{"formula": "O₈Ti₃Zr", "sg": "Pm", "case": "neutral O vacancy defect (site 8 of 8), relative to the pure elements, supercell of 24 atoms", "xc": "r²SCAN", "energy of formation [eV]": 5.5}
{"formula": "Mg6SSe2Te3", "sg": "Cm", "xc": "PET-OMAD-S (machine-learned potential)", "ΔHf [eV per atom]": -1.0}
{"formula": "Sb₄Se₃Te₃(010) surface", "sg": "C2/m", "case": "8.3 Å thick film", "xc": "HSE", "IP [eV]": 5.2}
{"formula": "TiPdSi2", "sg": "P21/m", "xc": "GGA-PBE", "volume [Å³/atom]": 15}